Computed values

CeS$_{2}$ (space group Fm-3m) by LAK -> median of the energy distribution of optical transitions 2.434 eV
CoSn2 (space group I4/mcm) by HSE06 hybrid DFT -> N(E) within ~0.4 eV of E$_{F}$ 0.313 states/eV per atom
MgNSr$_{2}$Zn (space group P4/mmm) by r2SCAN meta-GGA -> N(E) within ~0.4 eV of E$_{F}$ 0.659 states/eV per atom
NaS$_{2}$Ti (space group P-3m1) by HSE06 hybrid DFT -> E$_{f}$ -1.47 eV/atom
PRbZn (space group P6$_{3}$/mmc) by optB88-vdW -> E$_{f}$ -0.51 eV/atom
CaLaSeTe (space group P4/mmm), 1 + 1 superlattice by HSE12 -> N(E) within ~0.4 eV of E$_{F}$ 0.287 states/eV per atom
Y5B (space group R-3m) by DFT (PBEsol) -> mean atomic volume 27.3 Å³ per atom
RhAuCd2In2 (space group P4/mmm), 2 + 2 superlattice by r2SCAN meta-GGA -> D$_{calc}$ 9.428 g/cc, mean nearest-neighbor separation 2.743 Å, a-axis length 4.514 Å, c-axis length 13.04 Å, mean In–neighbor distance (10 nearest neighbors) 3.039 Å, mean Cd–neighbor distance (10 nearest neighbors) 3.047 Å